HSE06 hybrid DFT run on interstitial O near the interface of amorphous HfO2 on amorphous SiO2, 1.0 Å into the amorphous HfO2 from interface 2, bonded to 2 Hf + 1 O at charge +2, bonded to 2 Hf + 1 Si at charge -2 (remark: one site in one model; a metastable level; the defect moves or rebonds away from this site; not converged with the cell's size; this method missed its lab check) finished: thermodynamic transition level ε(-1/-2) relative to the valence band maximum of amorphous HfO₂ = 1.90 eV, energy from the -1/-2 transition level up to the amorphous HfO₂ CBM = 3.66 eV, thermodynamic transition level ε(-1/-2) relative to the valence band maximum of amorphous SiO₂ = 2.38 eV, energy from the -1/-2 transition level up to the amorphous SiO₂ CBM = 5.09 eV